First-principles data

Crystal	Symmetry	System	Method	Result
orthorhombic Cu2GeSe3	Imm2	-1% biaxial strain in the (010) plane	r²SCAN+SOC	density of states within about 0.2 eV of the Fermi level 0.112 states/eV per atom
Mg3Pd2AuGa3	P-62m	-	DFT-r2SCAN	formation energy -0.5 eV/atom